First-principles data

| Crystal | Space group | Method | Effective density of states in the valence band at room temperature [per cm³] | Spacing between the uppermost valence band and the next one of like spin [eV] | Magnitude of the VBM offset between spin channels [eV] |
|---|---|---|---|---|---|
| MoU3Cs2O12 | R-3m, No. 166 | r2SCAN+U | 4.1e+19 | 0.00 | 1.51 |
| C7H12ClCuN5O6 | P-1, No. 2 | r2SCAN+rVV10 | 1.1e+21 | 0.00 | 0.22 |